In experiments on CaZrO3 (perovskite, Pnma), the formation enthalpy is -1766.9 kJ/mol (298.15 K). r2SCAN meta-GGA predicts that CaZrO3 [R-3] has a formation energy of -3.58 eV per atom.

mBEEF predicts that MgSnTe₂ [No. 166] (remark: doubtful: it includes the strain energy of another functional's geometry) has a formation energy of -0.53 eV per atom.

DFT (PBEsol) predicts that Ta2FeCoPd4 [Cmmm] has a formation energy of -0.31 eV per atom.

PET-OMat-S (machine-learned potential) gives GaAlNP [No. 9] a formation energy of -0.61 eV per atom.